ZrNb2Ti3Ge2Si (space group Amm2); DFT (PBEsol); energy of formation: -0.73 eV per atom
AlIrZrBe (space group No. 216); MACE-MPA-0 (machine-learned potential); longitudinal speed of sound in a polycrystal: 5.296 km/s; transverse speed of sound in a polycrystal: 2.407 km/s; elastic Debye temperature: 328.0 K
Bi4SnS7 (space group No. 8); r²SCAN+rVV10; energy of formation: -0.47 eV per atom
MnBa2Se4 (space group No. 69), -2% uniaxial deformation along [100]; DFT (r2SCAN) (remark: not the ground state); volume: 28.2 Å³ per atom
Co3TaB2 (space group No. 191); PET-OMat-S (machine-learned potential); elastic constant C44: 199.5 GPa; Poisson's ratio (Hill average): 0.254; longitudinal speed of sound in a polycrystal: 6.784 km/s; transverse speed of sound in a polycrystal: 3.897 km/s; elastic Debye temperature: 601.0 K
GeSiC2 (space group No. 160); rev-vdW-DF2; energy of formation: 0.59 eV per atom
TaMoS2Se2, sheet, +4% uniaxial strain along a shortest lattice vector; r²SCAN+rVV10 (remark: doubtful); work function: 6.02 eV
discandium carbide (Sc2C) (space group No. 164), P = 8 GPa; hybrid DFT (HSE06); volume: 16.5 Å³ per atom
Sc3O (space group P6322), +0.5% biaxial strain in the (0001) plane; DFT (r2SCAN); density of states within about 0.2 eV of the Fermi level: 1.256 states/eV per atom; energy relative to the unstrained cell: 0.464 meV/atom; mean in-plane stress, positive in tension: 0.947 GPa
Ga2Ti4GeC (space group No. 164); LAK; calculated band gap: 0.00 eV
Al6CuAgCo2 (space group No. 156), P = 12 GPa; PBEsol+DMFT; largest lasting moment of a d shell in the paramagnet: 0.103 μB; largest instantaneous moment of a d shell: 1.289 μB; mass enhancement of the quasiparticles: 1.182
Ca2N2S (space group C2/c); DFT (PBEsol); density of states within about 0.2 eV of the Fermi level: 0.500 states/eV per atom
CoFe3Pr2Si4 (space group No. 99); DFT (PBE); volume: 15.8 Å³ per atom
W4V9 (space group No. 166); PET-OMat-S (machine-learned potential); shear modulus (Hill average): 78.07 GPa; Young's modulus (Hill average): 209.0 GPa; elastic constant C11: 322.3 GPa; elastic constant C12: 155.0 GPa; elastic constant C13: 166.4 GPa; elastic constant C33: 319.1 GPa
MoNb2O8 (space group No. 35), P = 2.5 GPa; GLLB-SC (remark: doubtful: the result may have an error that comes from the set-up or the analysis); mean electron mass: 1.96 electron masses
XeC2O4F2 (space group No. 12), P = 1.5 GPa; r²SCAN+D3(BJ); lowest optical phonon at the zone centre (negative if imaginary): 65.27 cm⁻¹
RhKF6 (space group No. 148); PET-OMat-S (machine-learned potential); volume: 15.9 Å³ per atom
Zn3Sn2MgO6 (space group No. 99); DFT-LDA; mean electron mass: 0.25 electron masses
AlTlCs2Cl6 (space group No. 225), +0.75% isotropic strain within the (111) plane; DFT (PBEsol); hole mass (harmonic mean over directions): 1.200 m_e; energy relative to the unstrained cell: 0.172 meV/atom; mean in-plane stress, positive in tension: 0.168 GPa
yttrium orthotantalate (YTaO4) (space group No. 36), +1.5% uniaxial deformation along [001]; DFT (r2SCAN); lattice constant a: 3.841 Å; lattice constant b: 15.06 Å; lattice constant c: 5.495 Å; density: 6.977 g/cm³; mean distance to the nearest neighbour: 2.002 Å; shortest distance from Ta to its first shell of neighbours: 1.875 Å [expt.: unstrained YTaO4 (phase not stated): density 7.5 g/cm³ (Nb-activated phosphor)]
COTe (space group No. 160); optB88-vdW; volume: 26.8 Å³ per atom
SrMgAl4 (space group F-43m); DFT (r2SCAN); bulk modulus: 57 GPa
Al4Ir3RhCo2 (space group Amm2); optB88-vdW+SOC; calculated band gap: 0.00 eV
Ni3Pt5 (space group No. 65), ferromagnetic; DFT (PBEsol); energy of formation: -0.07 eV per atom